Simulation summary

Within r2SCAN, Mg2MnTcN4 in P2, monoclinic is found to have a mh at 2° to [100] of 0.41 m_0, a hole mass along the b-axis of 1.2 m_0 and a valence-band hole effective mass at an angle of 2° to the reciprocal axis c* of 1.8 m_0.
Within r2SCAN+U, delafossite AgCrO2 in R-3m is found to have a hole effective mass mh* of 4.2 m_0 and an effective density of states in the valence band at 300 K of 1.4e+21 cm⁻³.
Mn(SO4)2 in P-1, triclinic was studied in r2SCAN+U+rVV10, where its mh* at 8° from [101] equals 3.6 m_0, its hole effective mass mh* at 17° from the b* axis equals 4.6 m_0 and its mh* at 9° from [11−1] equals 21 m_0.
IrMoSe4 in P1, triclinic was studied in r2SCAN+rVV10, where its hole effective mass at 5° from the a* axis equals 1.3 m_0, its hole effective mass at 8° from the c axis equals 1.9 m_0 and its hole mass mh at 9° off the b-axis equals 2.8 m_0.